Simulation summary

Crystal	Symmetry	System	Functional	Remark	Result	observed
ScGe2NbO8	I-4, no. 82	+2% [001] uniaxial strain, lateral dimensions fixed	DFT-PBEsol	-	mean distance to the closest neighbouring atom 1.834 Å; shortest bond length from Nb to its first coordination sphere 2.016 Å; d_max from Nb to its first coordination shell 2.236 Å	-
ordered Ge1.5Si1.5N4	Pm, no. 6	under biaxial strain of +1.2% in the (100) plane	DFT-PBE	-	lattice constant a 7.873 Å; unit-cell edge length b 3.062 Å; lattice constant c 7.999 Å; mass per unit volume 4.122 g/cm^3; mean distance to the closest neighbouring atom 1.785 Å; shortest bond length from Si to its first coordination sphere 1.747 Å	-
SnMoS4	P-6m2	-	PBE+D3(BJ)	-	ΔH_f -0.52 eV atom⁻¹	-
barium cadmium vanadium oxide BaCdVO4	I4mm, no. 107	-	DFT-PBEsol	doubtful: it includes the strain energy of another functional's geometry	ΔH_f -2.09 eV atom⁻¹	-
B2NP	P-4m2, no. 115	-	WC	-	ΔH_f -0.37 eV atom⁻¹	-
ordered W0.5Mo0.5Si2	C2/m, no. 12	-	revPBE	-	D(E) averaged from about 0.2 eV below to about 0.2 eV above E_F 0.085 states/eV per atom	-
CoNiGeSi	P2_1/m, no. 11	-	DFT-PBE	-	lattice constant a 5.183 Å; unit-cell edge length b 3.346 Å; lattice constant c 5.925 Å; mass per unit volume 7.057 g/cm^3; mean distance to the closest neighbouring atom 2.308 Å; angle β between the conventional lattice vectors a and c 90.47 degrees	-
potassium sodium titanium oxide KNaTiO3	C2/c, no. 15	under uniaxial strain of +1.5% in the [010] direction	DFT-PBEsol	-	atomic volume 14.3 A^3/atom	-
AlB2N3	Cmc2_1, no. 36	12 GPa	optB88-vdW	-	calculated direct band gap 4.659 eV	-
ordered Sn0.125Si0.875	R3, no. 146	6 GPa	DFT-PBEsol	without LO-TO splitting	highest Γ-point phonon frequency 507 cm-1	-
ordered Sn0.1Si0.9	R3m, no. 160	-	DFT (LDA)	doubtful: it includes the strain energy of another functional's geometry	ΔH_f 0.07 eV atom⁻¹	-
GeBi2Sb2Te7	P3m1, no. 156	-	rev-vdW-DF2	-	lattice constant a 4.346 Å; lattice constant c 23.83 Å; mass per unit volume 6.931 g/cm^3; mean distance to the closest neighbouring atom 3.055 Å; shortest bond length from Sb to its first coordination sphere 3.032 Å; d_max from Sb to its first coordination shell 3.198 Å	-
ScZrMnCo	P4mm	-	PET-OMat-S (machine-learned potential)	-	lowest q = 0 optical phonon frequency ν_opt (minus sign if imaginary) 120.2 cm-1	-
ordered GaTe0.25Se0.5S0.25	P3m1, no. 156	-	PBE+D3(BJ)	-	hole effective mass (harmonic mean over directions) 0.263 m0; arithmetic mean of the Voigt and Reuss shear moduli 18.58 GPa; Young's modulus E in the Hill approximation 46.50 GPa; elastic constant C11 88.74 GPa; elastic constant C12 23.11 GPa	-
3R-tantalum(IV) sulfide	-	2 GPa	rev-vdW-DF2	-	lowest q = 0 optical phonon frequency ν_opt (minus sign if imaginary) 232.7 cm-1	-
VZr	Pm-3m	+2.4% uniaxial strain along [001], other dimensions held	PBE+rVV10L	-	net magnetization 0.00 μ_B/atom	-
ordered Cs2Sn0.5Ge0.5Cl6	R-3m, no. 166	-	DFT-PBEsol	-	elastic constant C33 20.65 GPa; elastic constant C44 5.50 GPa; isotropic Poisson ratio (VRH) 0.268; polycrystalline longitudinal sound velocity 2.341 km s⁻¹; polycrystalline transverse sound velocity 1.318 km s⁻¹; Debye temperature (elastic) 140.1 K	-
lanthanum lutetium aluminum oxide LaLuAl2O6	Fm-3m, no. 225	-	DFT-r2SCAN	doubtful: it includes the strain energy of another functional's geometry	ΔH_f -3.56 eV atom⁻¹	-
AuIn	P4/mmm	-	DFT-PBEsol	-	D(E) averaged from about 0.2 eV below to about 0.2 eV above E_F 0.282 states/eV per atom; mean Fermi speed 12.37 10⁵ m/s	-
barium lanthanum manganese oxide Ba2La2MnO6	I4/mmm, no. 139	-	DFT-PBE	-	net magnetization 0.36 μ_B/atom	-
TaSbO5	I4mm	-	DFT-PBEsol	doubtful	hole effective mass (harmonic mean over directions) 1.447 m0	-
ordered GaP0.5As0.25Sb0.25	I-4, no. 82	-	DFT-PBEsol	-	hole effective mass (harmonic mean over directions) 0.145 m0	-
gallium(II) selenide	-	nanosheet	PBE+D3(BJ)	-	E_vac − E_CBM 4.04 eV	-
ordered Zn0.25Cd0.75Se	P-43m, no. 215	-	PET-OMat-S (machine-learned potential)	-	atomic volume 28.2 A^3/atom	-
ordered Ba0.5Ca0.5SnO3	Amm2, no. 38	-	rigid-ion Morse (force field)	without LO-TO splitting	highest Γ-point phonon frequency 786 cm-1	-
HfTaNbSi6	P2	-	DFT-PBEsol	-	mass per unit volume 7.723 g/cm^3; mean distance to the closest neighbouring atom 2.590 Å; lattice constant a 4.806 Å; unit-cell edge length b 6.649 Å; lattice constant c 4.809 Å; angle β between the conventional lattice vectors a and c 119.7 degrees	-
Sn4C9Si3	P3m1, no. 156	-	BLYP	-	calculated VBM–CBM gap 0.00 eV	-
chromium metal	I-43m, no. 217	-	DFT-PBE	doubtful	largest local spin magnetic moment μ_spin 0.004 μ_B	Cr (bcc, Im-3m): ordered moment 0.6 μB (for Cr, maximum of spin density wave)
GeSi2	P-3m1, no. 164	-	DFT-PBE	-	arithmetic mean of the Voigt and Reuss shear moduli 57.33 GPa; Young's modulus E in the Hill approximation 138.6 GPa; elastic constant C11 163.3 GPa; elastic constant C12 42.08 GPa; elastic constant C13 32.95 GPa	-
titanium mononitride	-	under biaxial strain of -0.75% in the (001) plane	AM05	-	D(E) averaged from about 0.2 eV below to about 0.2 eV above E_F 0.394 states/eV per atom; mean Fermi speed 7.461 10⁵ m/s; energy relative to the unstrained structure 2.155 meV per atom; half-trace of the in-plane stress tensor (compression negative) -5.352 GPa	-
CaAl2CGe	P3m1, no. 156	-	DFT-PBEsol	doubtful: it includes the strain energy of another functional's geometry	ΔH_f -0.11 eV atom⁻¹	-
CuC2N2Se2	-	sheet	r2SCAN+SOC	-	E_vac − E_F 5.31 eV	-